DFT results

* HfTi2Li3 (space group P4/mmm): DFT (PBEsol) V/N 16.2 Å³ per atom
* Fe8Co2SnSi (space group I4/mmm): DFT-LDA average DOS within approximately ±0.4 eV of the Fermi level 1.018 states/eV per atom, degree of spin polarisation around EF -26.83 %, highest spin moment of any atom 2.627 μ_B